Q: What does DFT (r2SCAN) give for YAcCu2Ge2 (space group P-3m1)?
A: The average Bader charge of Y is 1.74 e, the average Bader charge of Ac is 1.65 e, the average Bader charge of Cu is -0.46 e and the average Bader charge of Ge is -1.23 e.